Calculated properties

Si0.5Ge0.5(100)-(2×1), with one Cl on each dimer atom, one impact of a neutral 25 eV Ne atom, incident along the normal, aimed at a point 0.1 Å from the highest Si atom, on a line that passes 0.64 Å from Cl 1.9 Å above the top and 0.10 Å from Si at the top, slab at 0 K, depths below the host's highest atom, negative above it
functional: r2SCAN molecular dynamics
remark: one trajectory, not a mean
potential energy change at 0.8 fs: 0.01 eV
potential energy change at 5 fs: 0.14 eV
potential energy change at 9.3 fs: 1.81 eV
potential energy change at 14 fs: 10.64 eV
potential energy change at 16.5 fs: 13.34 eV
potential energy change at 22.2 fs: 4.40 eV

Si(100)-(2×1):Cl with one Cl per dimer Si atom, one impact of a neutral 75 eV Ar atom, 0° incidence, aimed 0.1 Å from the midpoint of the widest opening between the uppermost atoms, line of flight 1.90 Å from a Si atom lying 1.2 Å beneath the top and 0.15 Å from another Si atom lying 2.5 Å beneath the top, T_slab = 0 K, depths below the topmost host atom (negative above)
functional: r2SCAN molecular dynamics
remark: one trajectory, not a mean
potential energy change at 0.7 fs: -0.03 eV
potential energy change at 4.1 fs: 0.03 eV
potential energy change at 7.5 fs: 0.38 eV
potential energy change at 10.9 fs: 1.12 eV
potential energy change at 14.4 fs: 1.67 eV
potential energy change at 17.8 fs: 1.38 eV

(110) surface of aluminum, initially bare, with 6.7 fluorine atoms added per square nanometer, recoil ejection of AlF from the surface, outward-normal kick to the whole AlF group incl. shared ligands, 7 Al-Al and 1 F-Al bonds to the surface, Al 3.85 Å below the highest atom, 0.90 nm² cell, 0 K, single trajectory at 4.446 eV recoil
functional: r2SCAN molecular dynamics
potential energy change at 226.79 fs: 3.75 eV
potential energy change at 295.44 fs: 3.60 eV
potential energy change at 383.71 fs: 3.70 eV
potential energy change at 485.05 fs: 3.68 eV
potential energy change at 576.58 fs: 3.67 eV

reconstructed amorphous Al2O3 with OH, plus 7.2 HF per nm², recoil ejection of AlF2 from the surface, 11.28 eV recoil of AlF2 as a whole along the outward surface normal, with 1 Al-O and 2 Al-F bonds to the surface and Al 1.99 Å below the highest atom, 1.11 nm² cell, 0 K, single trajectory
functional: r2SCAN molecular dynamics
remark: may be off, as the trajectory didn't conserve energy well; a learned potential made the glass
potential energy change at 10.3 fs: 1.62 eV
potential energy change at 19.3 fs: 3.31 eV
potential energy change at 31.3 fs: 4.69 eV
potential energy change at 46.3 fs: 5.36 eV
potential energy change at 62.8 fs: 5.64 eV
potential energy change at 82.3 fs: 6.30 eV